According to HSE06 on r2SCAN geometries, MgZnO2 (Pmc21) with Sn on 12.5% of the Zn sites (2.6×10²¹ cm⁻³) (ordered alloy, periodic array of neutral dopants, at the undoped r2SCAN lattice, no spin-orbit coupling) (remark: not checked against measurements; the host is distorted throughout the cell) has a mean energy of the Sn p level in the conduction band above the valence band edge of 6.37 eV, a bottom of the Sn p level in the conduction band (above the valence band edge) of 6.09 eV, an upper bound of the Sn p resonance in the conduction band above the VBM of 6.81 eV, a Sn p-level occupancy in the conduction band of 0.0 % and a share on Sn of the Sn p level in the conduction band of 32 %.